Relaxed structures from a DFT study of gaseous P(iPr)3; name: triisopropylphosphine

They can include metastable forms and fragments. An ion may have rearranged or come apart. Learned potentials proposed many of the starting structures.

The neutral form of P(iPr)3 (9 C, 21 H and 1 P atoms, singlet), relaxed in ωB97X-D3(BJ):
31
pbc="F F F"
P 0.873 0.015 0.051
C -1.634 -0.358 1.492
C -0.169 -0.792 1.379
C 0.542 -0.673 2.734
H -2.156 -0.983 2.236
H -1.72 0.686 1.831
H -2.177 -0.447 0.541
H -0.154 -1.859 1.097
H 0.6 0.377 3.064
H 0.002 -1.238 3.513
H 1.572 -1.056 2.68
C 1.238 -2.364 -1.325
C 0.506 -1.023 -1.448
C -0.964 -1.224 -1.821
H 2.308 -2.218 -1.107
H 1.152 -2.942 -2.26
H 0.814 -2.984 -0.519
H 0.997 -0.462 -2.261
H -1.049 -1.744 -2.79
H -1.507 -0.27 -1.907
H -1.482 -1.845 -1.073
C 0.249 2.589 0.83
C -0.012 1.604 -0.316
C 0.48 2.19 -1.644
H -0.271 3.545 0.649
H 1.327 2.799 0.921
H -0.095 2.2 1.8
H -1.096 1.426 -0.392
H 1.581 2.259 -1.661
H 0.08 3.208 -1.786
H 0.164 1.587 -2.508

The cation of P(iPr)3 (9 C, 21 H and 1 P atoms, charge +1, doublet), relaxed in ωB97X-D3(BJ):
31
pbc="F F F"
P 0.516 0.013 -0.026
C -1.664 -0.462 1.63
C -0.185 -0.829 1.427
C 0.667 -0.6 2.685
H -2.072 -1.09 2.437
H -1.784 0.587 1.935
H -2.271 -0.639 0.73
H -0.114 -1.894 1.149
H 0.662 0.456 2.995
H 0.252 -1.194 3.512
H 1.712 -0.91 2.535
C 1.359 -2.301 -1.283
C 0.524 -1.034 -1.506
C -0.921 -1.336 -1.941
H 2.39 -2.069 -0.976
H 1.408 -2.869 -2.224
H 0.908 -2.962 -0.527
H 1.014 -0.415 -2.275
H -0.896 -1.895 -2.888
H -1.513 -0.423 -2.107
H -1.44 -1.962 -1.199
C 0.205 2.609 0.853
C -0.137 1.68 -0.322
C 0.349 2.234 -1.666
H -0.25 3.594 0.676
H 1.293 2.751 0.942
H -0.177 2.235 1.813
H -1.234 1.535 -0.36
H 1.447 2.3 -1.703
H -0.048 3.252 -1.795
H 0.001 1.636 -2.52

The neutral form of P(iPr)2 (6 C, 14 H and 1 P atoms, doublet), relaxed in ωB97X-D3(BJ):
21
pbc="F F F"
P 0.96 -0.418 -0.658
C 2.362 0.164 1.643
C 0.935 0.223 1.083
C 0.348 1.635 1.201
H 2.381 0.468 2.703
H 3.03 0.84 1.086
H 2.781 -0.852 1.572
H 0.306 -0.471 1.67
H -0.712 1.67 0.908
H 0.418 1.997 2.241
H 0.9 2.344 0.562
C -0.959 -0.776 -2.605
C -0.82 -0.273 -1.163
C -1.779 -1.01 -0.22
H -0.716 -1.85 -2.67
H -0.28 -0.24 -3.287
H -1.99 -0.64 -2.971
H -1.069 0.804 -1.148
H -1.773 -0.585 0.795
H -1.51 -2.077 -0.142
H -2.813 -0.953 -0.6

The cation of P(iPr)2 (6 C, 14 H and 1 P atoms, charge +1, singlet), relaxed in ωB97X-D3(BJ):
21
pbc="F F F"
P 0.047 -0.668 0.573
C 0.341 -1.204 -1.474
C 1.348 -0.393 -0.629
C 2.698 -1.052 -0.382
H -0.558 -1.616 -0.838
H -0.167 -0.62 -2.25
H 0.749 -2.164 -1.82
H 1.413 0.642 -0.983
H 3.289 -0.458 0.329
H 3.264 -1.12 -1.323
H 2.584 -2.067 0.029
C -2.523 0.379 0.514
C -1.05 0.76 0.355
C -0.545 1.678 1.494
H -2.704 -0.145 1.466
H -2.872 -0.265 -0.308
H -3.143 1.289 0.511
H -0.866 1.249 -0.614
H -0.648 1.199 2.483
H 0.503 1.987 1.357
H -1.161 2.589 1.511

The anion of P(iPr)2 (6 C, 14 H and 1 P atoms, charge -1, singlet), relaxed in ωB97X-D3(BJ):
21
pbc="F F F"
P 0.998 -0.437 -0.683
C 2.345 0.162 1.671
C 0.932 0.232 1.082
C 0.391 1.661 1.198
H 2.374 0.516 2.72
H 3.036 0.788 1.079
H 2.73 -0.871 1.64
H 0.289 -0.421 1.704
H -0.645 1.735 0.827
H 0.395 2.023 2.248
H 1.006 2.346 0.589
C -0.983 -0.761 -2.602
C -0.823 -0.279 -1.157
C -1.785 -1.048 -0.244
H -0.685 -1.822 -2.685
H -0.333 -0.184 -3.281
H -2.029 -0.67 -2.956
H -1.123 0.787 -1.136
H -1.73 -0.69 0.797
H -1.518 -2.12 -0.236
H -2.841 -0.95 -0.574
